DFT results

When Cu₂GaAlSeS₃ in P1, No. 1 is calculated with r2SCAN's bands fitted to HSE06's (with spin-orbit coupling), the Eg used (HSE06+SOC) is 2.37 eV.